AgPO3 (silver(I) metaphosphate) (No. 19), without spin polarization; r²SCAN+rVV10; ΔEf: -1.71 eV atom⁻¹
spinel MgSc2Se4 (Fd-3m); r²SCAN+rVV10; ΔEf: -1.83 eV atom⁻¹
Pd8Pt11Zn5 (No. 123); DFT (r2SCAN); ΔEf: -0.31 eV atom⁻¹
B-ditantalum pentoxide; hybrid DFT (HSE06); ΔEf: -2.93 eV atom⁻¹; vs expt.: Ta2O5 (phase not stated): formation enthalpy = -489 kcal/mol (298 K)
CsNaBaH4 (I4mm); DFT (r2SCAN); ΔEf: -0.42 eV atom⁻¹
ZnTi3N2 (No. 164); DFT (r2SCAN); ΔEf: -1.40 eV atom⁻¹
Bi3TeCl7 (No. 156); HSE06+D3; ΔEf: -0.93 eV atom⁻¹
Sr2BeO3 (Cmce); DFT (r2SCAN); ΔEf: -2.97 eV atom⁻¹
Cu2Sb (dicopper antimonide) (No. 129); DFT (r2SCAN); ΔEf: 0.03 eV atom⁻¹; vs expt.: formation enthalpy = -2.75 kcal/mol
alpha-dibismuth triselenide; r²SCAN+rVV10; ΔEf: -0.44 eV atom⁻¹; vs expt.: formation enthalpy = -33.9 kcal/mol (298 K, vapour pressure)
TaCo2B2 (No. 144); DFT (r2SCAN); ΔEf: -0.44 eV atom⁻¹
Y4Ni2C5 (No. 25); DFT (r2SCAN); ΔEf: -0.47 eV atom⁻¹
Rh2IrZnAl2 (No. 123); DFT (r2SCAN); ΔEf: -0.95 eV atom⁻¹
BaNiO2 (Cmcm); DFT (r2SCAN); ΔEf: -2.02 eV atom⁻¹
SmO2H (R-3m); DFT (r2SCAN); ΔEf: -2.64 eV atom⁻¹
K3VO4 (tripotassium orthovanadate) (No. 217); r²SCAN+rVV10; ΔEf: -2.34 eV atom⁻¹
Li2TiCu (P4/nmm); DFT (r2SCAN); ΔEf: -0.02 eV atom⁻¹
CsMg2InBr6 (P-6m2); DFT (r2SCAN); ΔEf: -1.59 eV atom⁻¹
KNa2As (No. 225); DFT (r2SCAN); ΔEf: -0.51 eV atom⁻¹
Li3Si (No. 225); DFT (r2SCAN); ΔEf: -0.22 eV atom⁻¹
ZnSeO3 (Pnma); hybrid DFT (HSE06); ΔEf: -1.05 eV atom⁻¹; vs expt.: ZnSeO3 (phase not stated): formation enthalpy = -155.9 kcal/mol (298 K)
LiMnBi (No. 129); r²SCAN+rVV10; ΔEf: -0.29 eV atom⁻¹
NaNbSi2O7·3H2O (No. 1); DFT (r2SCAN); ΔEf: -2.03 eV atom⁻¹
defect chalcopyrite zinc gallium telluride; r²SCAN+rVV10; ΔEf: -0.45 eV atom⁻¹